Calculated properties

Formula & Case & Theory & Remark & Charge state stable throughout the band gap of amorphous InGa3Zn2O8 [e] \\
\hline
Si on Al's site near the interface of amorphous Al2O3 on amorphous InGa3Zn2O8 & 5.0 Å into the amorphous Al2O3 from interface 2, at a site bonded to 5 O & HSE06 hybrid DFT & one site in one model; shallow levels aren't counted & 1 \\
Hf on Ga's site near the interface of amorphous HfO2 on amorphous InGa3Zn2O8 & 3.8 Å into the amorphous InGa3Zn2O8 from interface 1, at a site bonded to 5 O & TASK & one site in one model; shallow levels aren't counted & 1 \\